Crystal; System; Method; Remark; Bader charge of Mo (ground state) [e]; Bader charge of Mo (with the core hole, counting its charge) [e]
clean Mo(110) surface; "surface Mo atom (bonded to H and 10 Mo, and to O of the adsorbate; 0.1 Å above the adsorbate-free surface's top heavy atom) beside reacted MeOH (split into CH3O (on Mo) and H (on Mo)), θ = 0.89 nm⁻²"; r2SCAN on r2SCAN+rVV10 geometries; other products may be lower; 0.34; -0.10